W4Rh5Zn in P4/mmm, (101) surface, 10.9 Å film; r2SCAN; work function φ 4.3 eV
FeNi4Al in C2/m, (100) surface, 3.8 Å film; PBEsol; work function φ 4.6 eV
iron cobalt germanide FeCo$_3$Ge in Cmcm, (110) facet, film 7.6 angstroms in thickness; LDA; work function φ 4.5 eV
Ca-Mg-Rh compound Ca$_8$Mg$_2$Rh in C2/m, (001) facet, film 20.1 angstroms in thickness; r2SCAN; work function φ 2.9 eV